A full inhibitor layer of butanoic acid (bound by nPrCOOH → C4H7O2* + ½ H2) on bare Cu(111) (1.48 nm² cell, 6.1 molecules per nm²) was studied in r2SCAN+rVV10, where its largest opening diameter after removal of the most weakly bound molecule equals 2.0 Å, its van der Waals footprint of the molecules as a fraction of the surface area equals 1, its largest opening diameter equals 0.2 Å and its mean molecular height above the surface, measured to the topmost atom equals 6.7 Å.
A full inhibitor layer of 1-hexyne (bound by BuCCH → C6H9* + ½ H2) on bare ruthenium(0001) (inhibitor coverage 6.3 nm⁻² (molecules), 1.57 nm² cell) was studied in r2SCAN+rVV10, where its largest opening diameter after removal of the most weakly bound molecule equals 1.7 Å, its van der Waals footprint of the molecules as a fraction of the surface area equals 1, its largest opening diameter equals 0.1 Å and its mean molecular height above the surface, measured to the topmost atom equals 7.8 Å.